Simulation summary

| formula | space group | case | method | remark | surface energy [J/m2] |
|---|---|---|---|---|---|
| cubic CaGeO3 perovskite | Pm-3m | (210) surface | r²SCAN+rVV10 | perhaps lowered by a distortion | 1.3 |
| zirconium nickel stannide | Pnma, #62 | (1 0 1) slab | DFT-r2SCAN | - | 1.3 |
| PdTi8As4Te8 | P3m1, #156 | (0001) slab | DFT-r2SCAN | - | 0.2 |
| nickel monoboride | P42/nmc, #137 | (1 1 2) slab, no spin | DFT-r2SCAN | - | 1.6 |